Simulation summary

compound, case, theory, remark, result
α-cristobalite SiO2(101) with 4.9 single silanols per nm², "band of the Si-O stretch of OH bonded to Si (mixed with the bend of OH bonded to Si; motion of the slab's own bonds; 5 modes per cell) at the reacting site before the step O-H* + Ir(EtCp)(cod) → O-Ir(cod)* + EtCpH (cod = 1,5-cyclooctadiene), 1.6 nm² cell", r²SCAN+rVV10, such values missed their lab check in r2SCAN+rVV10, intensity-weighted band centre (harmonic) 915 cm-1; harmonic vibrational frequency upon H-to-D isotopic substitution 873 cm-1
bilayer of GaSe-type Ga2SeTe (Te-Ga-Ga-Se from the bottom) on SnSe2 sliding from AbC AccA to AbC BaaB stacking, "sites lettered from the bottom, anions in capitals, strained to a common lattice", rev-vdW-DF2, "not checked against measurements; rough, as the gap is nearly or fully closed", change in electrostatic potential difference across the slab (vacuum above minus vacuum below) 7.5 mV; 2D ferroelectric polarization (half the magnitude of the out-of-plane dipole change per area on switching) 0.033 pC/m
diamond cubic silicon, "In–Ni defect pair (In_Si–Niᵢ), net spin 1 μB at charge 0 and 0 μB at charge -1, in a metastable form at charge 0", HISS, one vibration describes it poorly; such values missed their lab check, "electron–phonon coupling strength (Huang–Rhys factor) in charge state 0, from the geometry of charge state -1 35; effective phonon energy at charge 0, 0/-1 configuration coordinate 14 meV; electron–phonon coupling strength (Huang–Rhys factor) in charge state -1, from the geometry of charge state 0 44; effective phonon energy at charge -1, 0/-1 configuration coordinate 11 meV"
"isolated Mn atom on defective free-standing ML 1T-SnS₂ (one V_S, upper S sublayer)", at the transition state for passing through, r²SCAN+rVV10, -, energy penalty for distorting the sheet 4.22 eV